DFT results

Calculations on MoAl2Cu (space group P4/mmm) with HSE06 (remark: doubtful: it includes the strain energy of another functional's geometry) yield a formation energy of -0.09 eV/atom.